DFT results

RbPdCrF6 [Amm2]
functional: r2SCAN+U
total magnetic moment per atom: 0.00 Bohr magnetons per atom

C5H8O4Se2 [P1]
functional: r2SCAN+D4
total magnetic moment per atom: 0.00 Bohr magnetons per atom

CaIBr (calcium bromide iodide) [Pnma]
functional: r2SCAN+rVV10
total magnetic moment per atom: 0.00 Bohr magnetons per atom

Hf2RuPdSb2 [I-42d]
functional: DFT (PBE)
total magnetic moment per atom: 0.00 Bohr magnetons per atom